Calculated properties

At the r²SCAN+D3(BJ) level, 4H-Ge (space group P6_3/mmc) shows a calculated smallest direct gap of 0.266 eV.